At the r2SCAN+rVV10 level, F substituting for S (F_S) (next to 3 Cr) in SrCuCrS3 in P21/m (16.7% F substitution) shows a total spin moment m_s of the cell of 7 Bohr magnetons and a highest spin moment of any atom of 3.320 Bohr magnetons.

At the rMS-RPBEl level, Nb2GaC MAX phase in P63/mmc shows a DOS near E_F (about ±0.4 eV) of 0.395 states/eV per atom.

At the DFT (r2SCAN) level, Na2LiRhH6(110) surface in Fm-3m (t_film = 5.1 Å) shows a surface formation energy of 0.58 J/m².

According to DFT-PBEsol, In5P3As2(11-20) surface in R-3m (t_film = 3.9 Å) has a DOS near E_F (about ±0.2 eV) of 0.360 states/eV per atom.

At the DFT (r2SCAN) level, Ir substituting for Sn (Ir_Sn) in A15 Mo3Sn in Pm-3n (1 in every 8 substituted) shows a DOS near E_F (about ±0.4 eV) of 0.595 states/eV per atom.

At the MS-B86bl level, LaYNi2Ge4 in Amm2 (remark: doubtful: it includes the strain energy of another functional's geometry) shows a ΔH_f of -0.80 eV per atom.

At the r2SCAN+SOC level, a neutral Si vacancy (V_Si) (site 3 of 4) in Sn2GeSi2 in P1 (30 atoms per supercell, pure elements as reference) (remark: doubtful: it includes the strain energy of another functional's geometry) shows an E_f of 2.60 eV.

According to DFT (r2SCAN), Zn4Si3GeO12 in P-1 has a ΔH_f of -2.14 eV per atom.

At the DFT (r2SCAN) level, Be substituting for Pt (Be_Pt) in A15 Nb3Pt in Pm-3n (1 in every 8 substituted) shows a DOS near E_F (about ±0.4 eV) of 0.924 states/eV per atom.

At the hybrid DFT (HSE06) level, Pd substituting for Rh (Pd_Rh) in HfZrMoRh in P4mm (1 in every 8 substituted) shows a ΔE_sub of 0.33 eV.

According to DFT (r2SCAN), Pb substituting for Ga (Pb_Ga) in In3GaN4 in P-4m2 (1 in every 8 substituted) (remark: doubtful) has a ΔE_sub of 2.71 eV.

At the DFT (r2SCAN) level, In substituting for Ni (In_Ni) in BaNi2As2O8 in R-3 (1 in every 8 substituted) shows a total spin moment m_s of the cell of 13.07 Bohr magnetons and a highest spin moment of any atom of 1.675 Bohr magnetons.